Computed values

## methylated amorphous SiO₂ with 2.8 × 10¹⁴ Si-CH₃/cm² and 1.4 × 10¹⁴ OH/cm² (SiOCH model), reaction O-H* + HfCp2Cl2 → O-Hf(C5H5)Cl2* + CpH (HfCp2Cl2 = dichlorobis(cyclopentadienyl)hafnium), lateral cell area 1.45 nm², under 10 Pa of gas
transition-state theory on r2SCAN+rVV10 results
remark: this method missed its lab check on sticking probabilities; a lower path may exist; one patch of a glass that a learned potential made; the slab may have a lower form; with estimated vibrations
log10 of the attempt frequency for reaction from the adsorbed state in s⁻¹ at 250 °C: 11.7
log10 of the surface reaction rate constant relative to the adsorbed state, k in s⁻¹, T = 250 °C: 0.8

## amorphous InGaZnO₄ surface bearing 6.9 OH groups per nm², HfCl4 adsorbed on a full inhibitor layer of butanethiol (bound by BuSH + OH* → C4H9S* + H2O; 5.2 per nm²), less one molecule per cell,, A = 1.16 nm² per cell
optB88-vdW//r2SCAN+rVV10 results
remark: not checked against measurements; includes a rearrangement of the surface; one patch of a glass that a learned potential made; the slab has a lower form
E_ads of the molecule (negative = bound): -0.96 eV